Simulation summary

PBE predicts that B5CLa (space group P4mm, tetragonal) has a theoretical band gap of 0.00 eV.
HSE06@PBE predicts that gamma-Ge3N4 (+3% axial strain along [001] at fixed cross-section) has a theoretical band gap of 2.95 eV.
r2SCAN gives Pb4Se7Sn3 (space group R-3m, rhombohedral) (14% unlike-species pairs, R-3m ordering) (remark: doubtful: it includes the strain energy of another functional's geometry) an E − E(R-3m order, 43% unlike pairs) of -1.766 meV atom⁻¹.
PBE+D3 predicts that LiAsO2 (space group P4mm) (remark: doubtful) has a reciprocal of the direction-averaged inverse hole effective mass of 0.938 mₑ.
r2SCAN gives ordered InP0.25As0.75 (space group P-43m, cubic) (remark: without LO-TO splitting) an ω_max(Γ) of 297 1/cm.
BLYP gives ordered Hf0.25Zr0.75 (space group P63/mmc, hexagonal) (-1.6% (0001) biaxial strain) a D(E) averaged from about 0.2 eV below to about 0.2 eV above E_F of 0.997 states/eV per atom.
optB88-vdW predicts that Ag4CdLa2Mg (space group P4/mmm, tetragonal) has a D(E) averaged from about 0.2 eV below to about 0.2 eV above E_F of 0.946 states/eV per atom.
PBE predicts that NbOS (space group Cmmm, orthorhombic) (at 6 GPa) has a cell length a of 6.697 angstrom, a unit cell dimension b of 8.519 angstrom, a unit-cell parameter c of 3.175 angstrom, a ρ_calc of 5.169 g/cm3, an average nearest-neighbor distance ⟨d_NN⟩ of 2.170 angstrom and a minimum first-shell distance around O of 2.034 angstrom.